With r2SCAN, we obtain for a (132) slab of Mg5 Pd6 Si1 in Cmmm a work function φ of 4.22 eV.
Calculations on the (100) surface of NaTi4S8 in F-43m with r2SCAN yield a work function φ of 5.32 eV.
Calculations on a (120) slab of Ge1 Hf2 Si1 Zn2 in Pmn2<sub>1</sub> with r2SCAN yield a work function φ of 4.28 eV.
Calculations on a (0001) slab of Sc1 Se2 in P-3m1 with r2SCAN+D4 yield a work function φ of 6.58 eV.
With r2SCAN, we obtain for a (001) slab of Li2 N9 Sc3 Zr5 in P2/m a work function φ of 2.07 eV.
With r2SCAN, we obtain for a (010) slab of B1 Mo1 N2 Zr2 in Cmcm a work function φ of 2.28 eV.
With r2SCAN, we obtain for a (012) slab of Ir2 Si1 in Pnma a work function φ of 5.07 eV.
Calculations on a (11-22) slab of Lu1 P1 Pt1 in P-6m2 with r2SCAN yield a work function φ of 4.07 eV.
With r2SCAN, we obtain for a (310) slab of Re1 Ti1 in Pm-3m a work function φ of 3.78 eV.
With r2SCAN+rVV10, we obtain for a (102) slab of Ac1 Cd1 Sb1 Se1 in Pmmn a work function φ of 4.07 eV.
With r2SCAN, we obtain for a (01-12) slab of Cr3 Ga1 W2 in P-3m1 a work function φ of 4.82 eV.
With r2SCAN, we obtain for the (0001) surface of Ta4GeC3 in P63/mmc a work function φ of 5.16 eV.
Calculations on a (10-10) slab of Al1 N2 V1 in P6<sub>3</sub>/mmc with r2SCAN yield a work function φ of 3.33 eV.
Calculations on a (11-20) slab of Ba2 Hg1 Pd9 in P-6m2 with r2SCAN+rVV10 yield a work function φ of 3.86 eV.
Calculations on a (11-21) slab of Hf2 N1 Zr6 in P-3m1 with r2SCAN yield a work function φ of 3.20 eV.
Calculations on the (001) surface of ScPd2 in I4/mmm with r2SCAN yield a work function φ of 4.29 eV.
Calculations on a (012) slab of Mo1 S3 in P2<sub>1</sub>/m with r2SCAN+rVV10 yield a work function φ of 5.25 eV.
With r2SCAN, we obtain for a (0001) slab of La8 Rh7 in P-3m1 a work function φ of 2.92 eV.
Calculations on a (170) slab of Ac1 Ca1 Ge3 in Cmcm with r2SCAN yield a work function φ of 3.48 eV.
With r2SCAN, we obtain for a (111) slab of Ga2 Ni1 in Fm-3m (ISPIN = 1) a work function φ of 4.33 eV.
With r2SCAN, we obtain for a (210) slab of Sr1 Zn12 in Fm-3c a work function φ of 4.01 eV.
Calculations on a (110) slab of Be1 Cu3 Mg2 in P4<sub>3</sub>32 with r2SCAN yield a work function φ of 3.95 eV.
Calculations on a (213) slab of Fe1 Ni2 Zn1 in I4/mmm with r2SCAN yield a work function φ of 4.62 eV.
With r2SCAN, we obtain for a (0001) slab of Al2 Co2 Ge1 in P-3m1 (ISPIN = 1) a work function φ of 4.45 eV.